Formula, Space group, Method, Average volume per atom [Å³/atom]
Pb3 Si5, Amm2, r²SCAN, 26.8